| crystal | symmetry | case | method | DOS near EF (about ±0.4 eV) [states/eV per atom] |
|---|---|---|---|---|
| TaNb2N3 | P-6m2, No. 187 | Se_N defect (next to 6 Nb), 1 in 12 | DFT-PBE | 0.122 |
| CoPt2NiAl4 | Amm2 | under +1.5% of biaxial strain in the (001) plane (on the ordered crystal's own axes) | DFT-PBEsol | 0.487 |